{"formula": "SrMg9In3", "sg": "C2/m", "xc": "r2SCAN", "mean Bader basin volume (Sr) [Å³]": 22.9, "mean Bader basin volume (Mg) [Å³]": 14.0, "mean Bader basin volume (In) [Å³]": 53.8}
{"formula": "RbAgCuBr6", "sg": "Cm", "xc": "HSE06", "sizes of the largest moments within atomic spheres (Cu) [μB]": 0.52}
{"formula": "strontium monosilicide", "sg": "Cmcm", "xc": "r2SCAN", "unscreened plasma energy of free electrons [eV]": 2.26, "least unscreened plasma energy over polarisations [eV]": 1.54, "lowest plasmon [eV]": 12.31, "sunlight absorbed by an opaque piece [%]": 64, "daylight through a 10 nm film [%]": 39, "width of hyperbolic range [eV]": 0.00}
{"formula": "Ag3PuI2Cl6", "sg": "C2/m", "xc": "r2SCAN+rVV10", "net moment [μB per atom]": 0.00}